Computed values

ZrSiN2 (P4/mmm); PBE; density of states within about 0.2 eV of the Fermi level 0.414 states/eV per atom; mean Fermi velocity 7.125 10⁵ m/s
CoNiO4 (Amm2); rev-vdW-DF2; density of states within about 0.2 eV of the Fermi level 0.644 states/eV per atom
PdNi (P-6m2); r²SCAN; density of states within about 0.2 eV of the Fermi level 1.376 states/eV per atom; mean Fermi velocity 2.375 10⁵ m/s; spin polarisation near the Fermi level -80.86 %; largest spin moment on one atom 0.911 μB
In2Ag3Au (P-6m2), +3.6% biaxial strain in the (0001) plane, other dimensions held; PBEsol+D3(BJ); density of states within about 0.2 eV of the Fermi level 0.239 states/eV per atom
1T-TiSSe (P3m1); optB88-vdW; density of states within about 0.2 eV of the Fermi level 0.198 states/eV per atom; mean Fermi velocity 3.258 10⁵ m/s; shear modulus (Hill average) 24.91 GPa; Young's modulus (Hill average) 61.70 GPa; elastic constant C11 123.8 GPa; elastic constant C12 29.29 GPa
InTi2C MAX phase, at 3 GPa; LDA (VWN); density of states within about 0.2 eV of the Fermi level 0.307 states/eV per atom
Sr2N (R-3m), on the lattice of Ca2N; PBE; density of states within about 0.2 eV of the Fermi level 0.359 states/eV per atom; mean Fermi velocity 4.167 10⁵ m/s; Drude plasma energy (mean over directions) 2.693 eV; Drude plasma energy (in the basal plane) 3.104 eV; Drude plasma energy (along c) 1.574 eV; resistivity times mean free path, ρλ (mean over directions) 29.85 10⁻¹⁶ Ω m²
Mo3NbTaW (Cmm2); LDA; density of states within about 0.2 eV of the Fermi level 0.511 states/eV per atom
romarchite (SnO), -3% biaxial strain in the (001) plane; LDA; density of states within about 0.2 eV of the Fermi level 0.071 states/eV per atom; energy relative to the unstrained cell 17.19 meV/atom; mean in-plane stress, positive in tension -5.934 GPa
Li2TaOsO6 (R3), +2.4% biaxial strain in the (0001) plane, other dimensions held; PBE; density of states within about 0.2 eV of the Fermi level 0.297 states/eV per atom; spin polarisation near the Fermi level 35.64 %; largest spin moment on one atom 1.738 μB; energy relative to the unstrained cell 10.33 meV/atom; mean in-plane stress, positive in tension 6.559 GPa
HfSi2 (P6/mmm); SCAN; density of states within about 0.2 eV of the Fermi level 0.494 states/eV per atom; mean Fermi velocity 7.953 10⁵ m/s; energy relative to the Cmcm structure 453.0 meV/atom
Al3Ag3Ni2 (P4mm); WC; density of states within about 0.2 eV of the Fermi level 0.374 states/eV per atom